Calculated properties

Q: What does PBE give for CaY₂Se₄ (I-42d)?
A: The energy of formation is -1.9 eV/atom.